First-principles data

| compound | space group | system | theory | remark | result |
|---|---|---|---|---|---|
| monoclinic MoWNb2S8 | Pm, no. 6 | Bi-on-Nb substitution (site 1 of 2), 1 in 4 | r2SCAN+D3(BJ) | - | lattice constant a 5.804 Å; lattice constant b 3.320 Å; lattice constant c 12.18 Å; mean distance from the doped site to its 6 nearest neighbours 2.650 Å; change in volume per atom 4.515 % |
| orthorhombic Pd5PtZr2 | Pbam, no. 55 | neutral Zr vacancy, 32-atom cell | DFT (PBEsol) | - | density of states within about 0.4 eV of the Fermi level 0.470 states/eV per atom |
| (100) tetragonal Pt2FeTa surface | I4/mmm, no. 139 | 3.8 Å film | r2SCAN meta-GGA | doubtful | work function 4.89 eV |
| (10-10) hexagonal Al3FeLa3Si2 surface | P-62m, no. 189 | 6.1 Å film | r2SCAN+rVV10 | - | work function 2.83 eV |
| tetragonal Pd9Nb2Sb | P4/mmm, no. 123 | - | r2SCAN meta-GGA | - | lattice constant a 3.959 Å; lattice constant c 12.03 Å |
| orthorhombic WTi2Hf3 | Cmmm, no. 65 | - | DFT (PBEsol) | doubtful: the cell and its end members may not have kept one structure | energy of mixing from Ti5W and Hf5W in the Cmmm structure 39.78 meV/atom |
| (100) orthorhombic RuWV4 surface | Cmmm, no. 65 | 6.3 Å film | r2SCAN+SOC | - | density of states within about 0.2 eV of the Fermi level 1.151 states/eV per atom |
| CsVSSe2 | P-1 | - | HSE12 | - | net magnetic moment 0.20 μB per atom |